crystal  system  method  remark  ¹⁷⁷Hf isotropic hyperfine parameter a_iso [MHz]  ¹⁷⁷Hf anisotropic hyperfine parameter b (A∥ = a + 2b) [MHz]
m-HfO2  Ru interstitial (Ru_{i}), charge +2, spin 1, about Ci symmetry, nucleus: Hf with 7 O at 2.02 to 2.29 Å, 4.73 Å from the atom with the most spin, mean of 2 alike  HSE06  hardly checked against measurements for such a metal; the ground state is unsure; the isotropic part lacks core polarization  4.05  0.53